## amorphous Ga-Zn-O with Ga:Zn = 1:1, Ga atom (bonded to 4 O; 3.99 Å from the defect) at interstitial H (charge +1; as a hydroxyl; nearest metals Zn at 2.3 Å, Zn at 2.4 Å, Zn at 2.5 Å, Zn at 2.8 Å and Zn at 3.2 Å)
LAK on r²SCAN geometries results
remark: such values missed their lab check; a learned potential made the glass
C_Q (e²qQ/h) of ⁷¹Ga: -20.4 MHz

## hafnon (HfSiO4), H_i-H_i associate, charge -1, spin 1/2, about C2 symmetry, nucleus: O with 1 Si at 1.63 Å and 2 Hf at 2.16 to 2.22 Å, 2.4 Å from the atom with the most spin, mean of 2 alike
DD-PBE0 on HSE06 geometries results
remark: this charge is never the stable one
isotropic part of the ¹⁷O hyperfine tensor: -22.6 MHz
¹⁷O anisotropic hfi parameter (A∥ − a)/2: -3.74 MHz
¹⁷O quadrupolar coupling constant CQ: -2.95 MHz
local spin population from Voronoi analysis: 0.024 electrons

## gaseous Bi(SH)2⁺, singlet, cation of: bis(sulfanyl)bismuth
ωB97X-D3(BJ) results
centre-to-ligand Bi–S distance: 2.390 Å
S–Bi–S angle: 92 °

## N-adsorbed RuAl(110) (θ = 12.0 N/nm², initially adsorbate-free surface), reaction 1/2 N2(g) → N(surface), 1.00 nm² cell
rev-vdW-DF2//r²SCAN+rVV10 results
remark: r2SCAN+rVV10 missed its lab check; a rebuilt layer, which a real surface needn't reach; r2SCAN+rVV10's magnetism here may be an artefact
integral reaction energy at this coverage, averaged from zero coverage: -0.49 eV
avg. reaction energy, initial coverage 8.0 nm⁻², final coverage as stated: -0.72 eV

## the gas-phase ligand exchange WF6 + Al(CH3)3 → W(CH3)F5 + Al(CH3)2F
PBE0-D3(BJ)//ωB97X-D3(BJ) results
remark: not checked against measurements
ΔH_rxn at 298 K: -26.2 kJ mol⁻¹

## glassy Ga2O3, O atom (bonded to 3 Ga; 3.24 Å from the defect) at interstitial H (charge +1; as a hydroxyl; nearest metals Ga at 2.4 Å, Ga at 2.4 Å, Ga at 2.7 Å, Ga at 2.7 Å and Ga at 2.7 Å)
LAK on r²SCAN geometries results
remark: such values missed their lab check; a learned potential made the glass
¹⁷O quadrupolar coupling constant C_Q: 4.27 MHz

## ZnInGaO4 in #160, point defect K_In
r²SCAN results
unpaired electron count at charge -1: 1
unpaired electron count at charge -2: 0.0

## densified SiO2 glass, one triplet O2 molecule, at one cell's lowest site, centred 2.8 Å from the nearest atom of the undisturbed glass, closest contact O to O 2.69 Å
rev-vdW-DF2 on r²SCAN+rVV10 geometries results
remark: not checked against measurements; the glass is a bond-switching model; the search can miss sites where the gas takes an electron or reacts
gas insertion energy E_ins (w.r.t. the free gas, negative for binding): -0.01 eV

## interstitial O2 molecule in a-InGaZnO of composition In:Ga:Zn = 1:3:2, charge 0, as a triplet O2 molecule, with O bonded to no metal, and O bonded to no metal
r²SCAN results
remark: a learned potential made the glass
d(O–O): 1.204 Å
highest harmonic LVM wavenumber of the defect in a rigid host: 1592 cm-1
mean q_Bader of that O: -0.04 e

## gas-phase reaction e + TaF3(NH2) → NH2⁺ + TaF3 + 2e
r²SCAN-D4//ωB97X-D3(BJ) results
remark: not checked against measurements
thermochemical threshold at 0 K: 14.93 eV

## Rh in Fm-3m, free-standing 0.66 nm thick (111) film, 3 atomic layers, with 8 Cl atoms/nm² adsorbed in an ordered layer on the top face
RPBE on rescaled r²SCAN geometries results
remark: this method missed its lab check on elements' work functions
average work function of the top and bottom surfaces: 4.99 eV

## aqueous equilibrium [ZrCl(OH)(H2O)6]²⁺ + Cl⁻ + H⁺ ⇌ [ZrCl2(H2O)6]²⁺ + H2O
ωB97M-V/SMD//B3LYP-D4 with 12 explicit outer waters results
remark: not checked against measurements, and ωB97M-V/SMD's mean absolute error on binding constants is 1.8 log units
log K at 25 °C: -3.6
standard Gibbs free energy of reaction at 25 °C: 20.7 kJ mol⁻¹

## cubic In2O3, N_O-F_O associate, in its lowest form at each charge
r²SCAN results
remark: not checked against measurements
charge-state +1 relaxation volume, Fermi level pinned to the valence band edge: 4.6 Å³
relaxation volume at charge +1, Fermi level at the bottom of the conduction band: 10.0 Å³

## wurtzite GaN in P63mc, Si on Ga's site next to a vacancy of Ga, charge -2, atom: N with 3 Ga at 1.84 to 1.85 Å, 2.1 Å from the defect
HSE06 ΔSCF on r²SCAN geometries results
remark: such values missed their lab check
change in nitrogen 1s binding energy from its perfect-crystal value: -2.27 eV

## single Cr atom on freestanding monolayer 1H-MoSe2 with one Mo and its six coordinating Se atoms removed, where it lands
r²SCAN+rVV10 results
q_Bader(Cr): 0.65 e
Hirshfeld moment on Cr: 3.95 Bohr magnetons
total magnetisation: 2 Bohr magnetons
shortest Cr–Se interatomic distance: 2.56 Å
shortest Cr–Mo interatomic distance: 2.83 Å

## pseudomorphic Nb on V(100), 3 monolayers
r²SCAN+rVV10 results
remark: the slab's magnetism may be an artefact
work function (WF): 4.41 eV
shortest distance between the first layer and substrate V atoms: 2.53 Å
Bader partial charge per atom in the first layer: -0.10 e
absolute Hirshfeld spin moment per atom of the top layer: 0.00 Bohr magnetons
top-layer d-band center, εd − EF: 0.71 eV

## AlN in #186, ordered alloy with Ga on 1 of 6 Al sites, wurtzite structure, neutral Al5GaN6 cell of symmetry P31m, in tension along [0001], other stresses relaxed
r²SCAN results
length of the most stretched Ga–N bond at 12.5% tensile strain: 2.198 Å
length of the most stretched Ga–N bond at 15% tensile strain: 2.332 Å
length of the most stretched Ga–N bond at 16.2% tensile strain: 2.379 Å
length of the most stretched Ga–N bond at 17.5% tensile strain: 3.793 Å

## Si2H6* + F* -> SiH3SiH2* + HF* step on the Ru/Si-terminated CsCl-type RuSi(110) slab
harmonic transition-state theory on r²SCAN+rVV10//rev-vdW-DF2 results
remark: the same calculation in rev-vdW-DF2 missed its lab check on barriers; a bond is so stretched that an adsorbate may be little more than its pieces
log10 kb (s⁻¹ per site, unit coverages) at 300 °C: 8.5

## monoclinic ZrO2 in P21/c, vacancy of O, on the O site with 3 Zr neighbours at a mean 2.09 Å, net spin 1 μB at charge +1 and 0 μB at charge 0, in a metastable form at charge 0
DD-r²SCAN results
remark: the host also self-traps holes; such values missed their lab check
emission FWHM at 0 K for hole capture in charge state 0: 0.51 eV

## solid Ni2(C5H5)2(CO)2, molecular crystal, space group P-1, 4 formula units per primitive cell, an ordered model of a disordered crystal
rev-vdW-DF2 results
average Ni-C bond distance: 2.047 Å
mean bridged Ni-Ni distance: 2.359 Å
minimum intermolecular O–H distance: 2.38 Å
nearest H–H distance between neighbouring molecules: 2.10 Å
minimum intermolecular C–H distance: 2.80 Å
minimum intermolecular Ni–C distance: 3.85 Å

## Al2SiO5 with an amorphous structure, one N2 molecule
transition-state theory on r²SCAN on r²SCAN+rVV10 geometries results
remark: not checked against measurements; a learned potential made the glass; uncertain by an order of magnitude or more; a real film may be far more permeable; in some cells a lower path may be missing, or the top is approximate, as no saddle converged
dilute-gas permeability at 25 °C (log10 of the value in mol/(m s Pa), median of 5 cells): -71.0
dilute-gas permeability at 200 °C (log10 of the value in mol/(m s Pa), median of 5 cells): -50.6
dilute-gas permeability at 400 °C (log10 of the value in mol/(m s Pa), median of 5 cells): -40.2
dilute-gas permeability at 900 °C (log10 of the value in mol/(m s Pa), median of 5 cells): -29.6

## amorphous In-Ga-O with In:Ga = 1:1, O atom (neighbours Ga at 1.87 Å (which has 4 O), In at 2.04 Å (4 O), In at 2.20 Å (4 O); 2.53 Å from the defect) at an O vacancy (charge 0; the missing O was bonded to 3 In; nearest metals In at 1.8 Å, In at 2.0 Å, In at 2.0 Å, Ga at 3.2 Å and In at 3.6 Å)
r²SCAN ΔSCF results
remark: not checked against measurements; a learned potential made the glass
ΔEB(O 1s) with respect to the pristine-film O average: -0.30 eV

## SiO2 on Si0.75Ge0.25(001) pseudomorphic to Si, Si atom (bonded to 2 O at 1.64 to 1.65 Å and 2 Si at 2.33 to 2.35 Å; 3.9 Å from the defect's centre; 0.8 Å into the Si0.75Ge0.25 from the interface) at interstitial H (charge +1; 1.4 Å into the amorphous SiO2 from the interface) in a stack
HSE results
remark: one small model of the interface; the alloy is an ordered stand-in
ground-state Si partial charge from intrinsic atomic orbitals: 1.06 e

## one added water molecule (whole or as two hydroxyls) in amorphous In-Ga oxide (In:Ga = 1:5), charge 0, as two hydroxyls, with O bonded to Ga at 1.92 Å, Ga at 2.02 Å, and O bonded to In at 2.18 Å, In at 2.21 Å
r²SCAN results
remark: a learned potential made the glass
highest harmonic LVM wavenumber of the defect in a rigid host: 3604 cm-1
mean q_Bader of that O: -1.29 e

## RP-phase Sr4Ti3O10, (001) film at -3% biaxial strain, space group Cmce, the ideal Ruddlesden-Popper cell's axes a ≤ b
PBEsol on r²SCAN+rVV10 geometries results
remark: not checked against measurements; the Ruddlesden-Popper cell can't hold tilts that may lower it
average Born effective charge of Sr along the a axis: 2.46 e
average Z*bb(Sr): 2.46 e
mean Born effective charge Z*cc of Sr: 2.68 e
average Born effective charge of Ti along the a axis: 7.37 e
average Z*bb(Ti): 7.37 e
mean Born effective charge Z*cc of Ti: 5.76 e

## surface decomposition of SiCl3OH* to SiCl2OH* + Cl* on the Si termination of tetragonal-phase MoSi2(112)
RPBE//rev-vdW-DF2 results
ETS − E(gas-phase reactant): 1.11 eV

## amorphous Ga-Zn-O with Ga:Zn = 1:2, Zn atom (bonded to 4 O; 3.14 Å from the defect) at an O vacancy (charge +2; the missing O was bonded to 1 Ga and 3 Zn; nearest metals Ga at 2.1 Å, Zn at 2.2 Å, Zn at 2.4 Å, Zn at 3.1 Å and Zn at 3.1 Å)
HSE06 on r²SCAN geometries results
remark: such values missed their lab check; a learned potential made the glass; the sign means little, as η is near 1
⁶⁷Zn NQCC (C_Q): -21.2 MHz

## free-standing (111) slab of polar orthorhombic (Pca21) HfO2 with 5 cation layers, polar axis c, with 4 H2O taken up on each face per 45 Å² cell
r²SCAN+rVV10 results
remark: not checked against measurements; some molecules are loosely bound and turn easily; sensitive to the arrangement of H
vacuum level step across the film (positive-polarization side minus negative-polarization side): -1.76 eV
Δ(E_vac − E_VBM) relative to the bare film (bulk VBM, mean of the two faces): -1.53 eV

## atomic Ru adsorbed on Ru(0001) precovered with 1.9 C6H6 per nm², 1.59 nm² cell
optB88-vdW//rev-vdW-DF2 results
remark: the same calculation in rev-vdW-DF2 missed its lab check on clean surfaces
formation energy, Ru(s) reference: 1.61 eV

## dissociation of adsorbed CH3CH2CHCH2 into adsorbed CH3CHCHCH2 and H on Ir(211)
rev-vdW-DF2 results
remark: not checked against measurements
surface reaction energy ΔE, each adsorbate in its own cell: -0.85 eV

## single gas-phase pair of neutral Tc and Os atoms, lowest electronic state found, spin-unrestricted
scalar-relativistic r²SCAN results
N↑ − N↓ at 0.4 Å separation: 3
N↑ − N↓ at 0.45 Å separation: 5
N↑ − N↓ at 0.5 Å separation: 5
N↑ − N↓ at 0.6 Å separation: 5
N↑ − N↓ at 0.7 Å separation: 5
N↑ − N↓ at 0.9 Å separation: 3

## gaseous Mg(NH2)(OiPr)⁻, doublet, anion of: amido(isopropoxo)magnesium
ωB97X-D3(BJ) results
Hirshfeld charge on Mg: 0.04 e
Hirshfeld fragment charge of the amide (NH2) ligand: -0.47 e
Hirshfeld charge q(OiPr): -0.58 e
Mg Hirshfeld spin population: 0.85
Hirshfeld spin on NH2: 0.06
integrated Hirshfeld spin density on the isopropoxy group: 0.09